Simulation summary

ordered Cs0.6Na0.4Br (space group Pmmm, No. 47) / r2SCAN / cell volume per atom 39.1 Å^3/atom
NbO6Re (space group P-1, No. 2) / r2SCAN+rVV10 / computed band-gap energy 1.62 eV
La4P3 (space group R-3m) / r2SCAN+rVV10 / ρ 5.00 g cm⁻³ / crystal binding energy relative to isolated atoms 5.46 eV per atom
Fr5Pb2F9 (space group I4/mmm) / HSE06 / computed E_g^dir 4.55 eV
NZnZr2 (space group Cmcm, No. 63) / r2SCAN+rVV10 / cell volume per atom 15.5 Å^3/atom
VRuBe2 (space group Fm-3m) / r2SCAN / ρ 6.63 g cm⁻³ / crystal binding energy relative to isolated atoms 4.79 eV per atom / density of states at the Fermi level 0.41 per eV per atom
AcCuH6Sr (space group P3m1, No. 156) / r2SCANh / cell volume per atom 11.6 Å^3/atom
Lu6O13Sr4 (space group C2/m, No. 12) / r2SCANh / cell volume per atom 14.3 Å^3/atom